First-principles data

When Au8Al (I4/mmm, #139) is calculated with DFT-r2SCAN, the shortest Au–Au bond length is 2.82 Å and the NN Au–Al separation is 2.84 Å.
We ran r2SCAN+U on NbVO4 (C222_1, #20) and found that its NN Nb–O separation is 1.93 Å and its NN V–O separation is 1.97 Å.
When Ba9Nb10O30 (P-1, #2) is calculated with DFT-r2SCAN, the NN Nb–O separation is 2.01 Å and the NN Ba–O separation is 2.84 Å.
When VF5 (Pnma) is calculated with r2SCAN+rVV10, the NN V–F separation is 1.69 Å.